DFT results

| Formula | Space group | System | Method | Remark | Result |
|---|---|---|---|---|---|
| monoclinic ZrO2 | P2_1/c, No. 14 | chlorine substituting for oxygen next to tantalum substituting for zirconium, charge 0, spin 1, on the O site with 3 Zr at a mean 2.09 Å, about C1 symmetry, nucleus: Cl with 1 Ta at 2.36 Å, 2 Zr at 2.44 to 2.61 Å and 3 O at 2.65 to 2.71 Å, part of the defect, 2.36 Å from the atom with the most spin | DD-PBE0 on HSE06 geometries | the sign means little, as η is near 1 | quadrupole coupling eQVzz/h of ³⁵Cl 11.4 MHz |
| 4H-SiC | - | chlorine substituting for carbon next to titanium substituting for silicon, 4H polytype, charge -1, spin 1, on the quasi-cubic site of C and the quasi-cubic site of Si, about Cs symmetry, nucleus: Cl with 2 Si at 2.22 Å and 1 Ti at 2.37 Å, part of the defect, 2.37 Å from the atom with the most spin | r²SCAN on HSE06 geometries | - | quadrupole coupling eQVzz/h of ³⁵Cl 20.9 MHz; net spin on the atom (in its Voronoi cell) 0.079 electrons |
| beta-Ga2O3 | C2/m | Ca on Ga's site next to Cl on O's site, charge +2, spin 1, on the Ga site with 4 O at a mean 1.84 Å and the O site with 3 Ga at a mean 1.91 Å, about C1 symmetry, nucleus: Cl with 2 Ga at 2.36 Å and 1 Ca at 2.60 Å, part of the defect, 3.13 Å from the atom with the most spin | r²SCAN on HSE06 geometries | - | quadrupole coupling eQVzz/h of ³⁵Cl 14.3 MHz; net spin on the atom (in its Voronoi cell) 0.009 electrons |
| alpha-Al2O3 | - | chlorine substituting for oxygen next to gallium substituting for aluminum, charge 0, spin 1/2, about C1 symmetry, nucleus: Cl with 3 Al at 2.13 to 2.23 Å and 1 Ga at 2.43 Å, part of the defect, 2.43 Å from the atom with the most spin | r²SCAN on HSE06 geometries | this charge is never the stable one; the sign means little, as η is near 1 | quadrupole coupling eQVzz/h of ³⁵Cl 13.7 MHz |